Simulation summary

CCSD(T)//ωB97X-D3(BJ) run on gas-phase dissociative ionization e⁻ + SiMe3(iBu) → SiMe2(iBu) + CH3⁺ + 2 e⁻ (remark: not checked against measurements) finished: thermodynamic threshold (T = 0 K) = 13.71 eV
r²SCAN+rVV10 run on bare (111) slab of bixbyite-phase In2O3, C atom (bonded to H, O and 2 C) of intact adsorbed iPrOH, θ = 0.56 nm⁻² finished: length of the C–H bond = 1.10 Å, length of the C–O bond = 1.45 Å, shortest C–C bond length = 1.51 Å, largest bond length d(C–C) = 1.52 Å, vertical position with respect to the top non-H surface atom prior to adsorption = 2.2 Å
rev-vdW-DF2 run on Ir(acac)(CO)2* → Ir(acac)(CO)* + CO* on Ir(211) with 5.5 H per nm² preadsorbed, 1.82 nm² cell, acac: acetylacetonate (remark: this method missed its lab check on clean surfaces' barriers) finished: transition-state level on the energy profile, with the gas-phase reactant as zero = -2.86 eV, ΔETS relative to the clean surface (gas-phase reference for both) = 1.48 eV
r²SCAN+rVV10 run on HfO2(-111) (monoclinic, clean surface), band of the antisymmetric Hf-O stretch of O bonded to two Hf (one mode per cell) at the reacting site after the step HfCl3* → HfCl2* + Cl* (earlier: HfCl4 dissociates at its bond to Cl), cell area 1.3 nm² (remark: not checked against measurements; the product may have lower forms) finished: IIR per cell (E ⊥ surface) = 130 km/mol